alpha-GeSe in Pnma
functional: BLYP
remark: it relaxed far from the starting structure; of the electrons alone, at long wavelengths
refractive index (RI): 2.08
linear birefringence: 1.04
experiment: refractive index = 4.25 (at 589 nm)